{"compound": "amorphous InGaZnO₄", "system": "O atom (bonded to 2 In, 1 Ga and 1 Zn; 3.79 Å from the defect) at an O vacancy (charge +2; the missing O was bonded to 1 In, 1 Ga and 2 Zn; nearest metals Ga at 2.0 Å, Zn at 2.1 Å, Zn at 2.2 Å, In at 2.4 Å and Ga at 3.5 Å)", "method": "HSE06 on r2SCAN geometries", "remark": "such values missed their lab check; a learned potential made the glass", "quadrupole coupling C_Q of ¹⁷O [MHz]": -2.77}